DFT results

Task: estimate the MS0 result for TlBiF6 (space group R-3m).
Answer: volume 17.6 Å³ per atom

Task: estimate the AM05 result for SrLaPt2Ga2 (space group P-3m1).
Answer: volume 22.8 Å³ per atom